Calculated properties

Ca2SbI (space group R-3m) was studied in SCAN+rVV10, where its conduction-band effective mass equals 0.39 m_0.
In3Bi2 (space group C2/m) was studied in HSE06, where its calculated VBM–CBM gap equals 0.00 eV.
BaSr2NiO4 (space group C2/c) was studied in rev-vdW-DF2, where its largest atomic spin magnetic moment equals 1.253 μ_B.
Hf5Co (space group P4/mmm) was studied in HISS, where its single-crystal elastic constant C33 equals 154.3 GPa, its single-crystal elastic constant C44 equals 83.01 GPa, its polycrystalline Poisson's ratio ν (Hill average) equals 0.301, its longitudinal sound velocity vl (polycrystalline) equals 3.898 km s⁻¹, its polycrystalline shear wave velocity equals 2.079 km s⁻¹ and its Debye temperature from elastic wave velocities equals 253.6 K.